orthorhombic BeAlB4 (space group Cmcm) by r2SCAN, from the optical spectrum → Drude plasma frequency 5.68 eV